PET-OMat-S (machine-learned potential) gives monoclinic Ge2Mn5 (space group C2/c) an elastic Debye temperature of 354.9 K. PET-OMat-S (machine-learned potential) predicts that SrPt2Zn3 (space group C2/m) has an elastic Debye temperature of 169.8 K.